When the monoclinic Fe2P2O7(010) surface (space group C2/m) (4.0 Å film) is calculated with optB88-vdW, the magnetic moment is 0.73 μB per atom. We ran hybrid DFT (HSE06) on a neutral Ir-on-Pt antisite (next to 2 Ir and 10 Pt) in IrPt7 (space group Fm-3m) (32-atom cell, Pt-rich) (remark: doubtful: it includes the strain energy of another functional's geometry) and found that its formation energy is -0.31 eV. When neutral antisite sulfur on the platinum sublattice (site 2 of 4) in monoclinic Pt4S4Se3Te (space group Pm) (24-atom cell) is calculated with r2SCAN+D3(BJ), the density of states within about 0.4 eV of the Fermi level is 0.178 states/eV per atom. We ran DFT (r2SCAN) on the (110) surface of MgNiN (space group P4/mmm) (8.8 Å film) and found that its magnetic moment is 0.26 μB per atom.